Compound & System & Theory & Wiberg bond index (WBI) for the Al-O bond to the departing group & q_IAO(central Al) [e] & q_IAO(leaving O) [e] & Wiberg index of the developing Al···F bond \\
\hline
the first transition state in the aqueous cleavage of the Al-O bond of AlCl2(H2O)-OAl(OH)2(H2O) (a cluster model of Al2O3) by HF2⁻ & 3 further explicit waters, etchant at 1 mol/L, a path on which the metal first binds the new group; at this point: Al-F forms and H transfer & ωB97M-V/SMD//B3LYP-D4 & 0.37 & 1.22 & -0.89 & 0.12 \\